Computed values

1. Br6 Cs2 Cu2 Li1 (#12): r²SCAN+U+rVV10 magnetic moment per atom 0.00 μ_B/atom